{"compound": "CdZn2S3", "space_group": "Cc, monoclinic", "system": "at a pressure of 2 GPa", "method": "GGA-PBEsol", "lowest zone-centre optic mode frequency (negative when imaginary) [cm⁻¹]": 51.26, "average ε∞": 6.206, "long-wavelength index of refraction (isotropic average)": 2.491}
{"compound": "KO3 (potassium ozonide)", "space_group": "P21, monoclinic", "method": "r²SCAN", "remark": "doubtful: differences from other cells or methods may come from unequal k-meshes, smearings or other settings", "lowest zone-centre optic mode frequency (negative when imaginary) [cm⁻¹]": 49.01}
{"compound": "In2SnF4", "space_group": "I4/mmm, tetragonal", "system": "at the lattice parameters of In2PbF4", "method": "LDA", "lowest zone-centre optic mode frequency (negative when imaginary) [cm⁻¹]": 56.30}
{"compound": "Na4H4TeS3", "space_group": "Cm, monoclinic", "method": "r2SCAN+D3(BJ)", "lowest zone-centre optic mode frequency (negative when imaginary) [cm⁻¹]": -284.9}